First-principles data

bilayer of SnSSe (Se-Sn-S from the bottom) on SnSSe (S-Sn-Se from the bottom) midway between AbC AbC and AbC BcA stacking, stacking order: bottom → top, anions: uppercase
functional: rev-vdW-DF2
remark: not checked against measurements; sensitive to the choice of valence shells
stacking energy relative to AbC AbC: 27.53 meV per unit cell
spacing of the atomic planes bounding the van der Waals gap: 3.196 angstrom

a bilayer of PtSSe (Se-Pt-S from the bottom) on PtS2 midway between AbC AbC and AbC BcA stacking, sites lettered from the bottom, anions in capitals, strained to a common lattice
functional: r2SCAN+rVV10
remark: not checked against measurements
stacking energy relative to AbC AbC: 23.67 meV per unit cell
spacing of the atomic planes bounding the van der Waals gap: 3.184 angstrom
out-of-plane potential difference (top minus bottom, in vacuum): -591.6 mV

ZrSSe stacked AbC CaB on a HfSe$_2$ layer, its S side down and Se side up (S-Zr-Se), site order bottom to top, uppercase = anion, coherently strained layers
functional: optB86b-vdW
remark: not checked against measurements; sensitive to the choice of valence shells
stacking energy relative to AbC AbC: 81.09 meV per unit cell
spacing of the atomic planes bounding the van der Waals gap: 3.536 angstrom

ZrSSe stacked AbC CaB on a ZrSe$_2$ layer, its S side down and Se side up (S-Zr-Se), site order bottom to top, uppercase = anion, coherently strained layers
functional: rev-vdW-DF2
remark: not checked against measurements; sensitive to the choice of valence shells
stacking energy relative to AbC AbC: 82.32 meV per unit cell
spacing of the atomic planes bounding the van der Waals gap: 3.511 angstrom

a bilayer of SnSSe (S-Sn-Se from the bottom) on PtSe2 in AbC BcA stacking, sites lettered from the bottom, anions in capitals, strained to a common lattice
functional: r2SCAN+rVV10
remark: not checked against measurements
stacking energy relative to AbC AbC: -1.27 meV per unit cell
spacing of the atomic planes bounding the van der Waals gap: 3.026 angstrom
out-of-plane potential difference (top minus bottom, in vacuum): 279.1 mV
interlayer shear mode frequency in the rigid-layer approximation: 16.5 cm⁻¹
LB mode frequency (rigid-layer approximation): 28.2 cm⁻¹
electron transfer from the bottom layer to the top layer: 1.70 ×10¹² cm⁻²

a parallel bilayer of CdI2-type ZnCl2 on HfS2 with its upper layer shifted 5/12 of the cell's long diagonal from AbC CaB stacking, sites lettered from the bottom, anions in capitals, strained to a common lattice, AbC AbC is at 1/3
functional: r2SCAN+rVV10
remark: not checked against measurements
stacking energy relative to AbC AbC: 7.64 meV per unit cell
spacing of the atomic planes bounding the van der Waals gap: 3.131 angstrom
out-of-plane potential difference (top minus bottom, in vacuum): 75.2 mV

bilayer of PtSSe (Se-Pt-S from the bottom) on PtSSe (S-Pt-Se from the bottom) in AbC BcA stacking, stacking order: bottom → top, anions: uppercase
functional: r2SCAN+rVV10
remark: not checked against measurements
stacking energy relative to AbC AbC: 0.45 meV per unit cell
spacing of the atomic planes bounding the van der Waals gap: 3.211 angstrom
interlayer shear mode frequency in the rigid-layer approximation: 13.5 cm⁻¹
LB mode frequency (rigid-layer approximation): 26.5 cm⁻¹

parallel bilayer of MgCl2 on ZrS2 with its upper layer shifted 5/6 of the cell's long diagonal from AbC CaB stacking, upper-case anion and lower-case cation sites, lettered from below, strained to a common lattice, AbC AbC located at 1/3
functional: r2SCAN+rVV10
remark: not checked against measurements
stacking energy relative to AbC AbC: 37.08 meV per unit cell
spacing of the atomic planes bounding the van der Waals gap: 3.437 angstrom
out-of-plane potential difference (top minus bottom, in vacuum): 85.0 mV